Calculated properties

crystal & case & method & remark & harm. freq. [1/cm] \\
\hline
α-cristobalite SiO$_{2}$(101) surface with 4.9 single silanol groups per nm² & band of the bend of OH bonded to Si (the lower in wavenumber of 2 such; one mode per cell) at the reacting site after the step O-H* + SiMe3(NC4H8) → O-SiMe2(NC4H8)* + CH4, cell covering 1.6 square nanometres & PBEsol & such values missed their lab check in r2SCAN+rVV10; the product may have lower forms & 1071 \\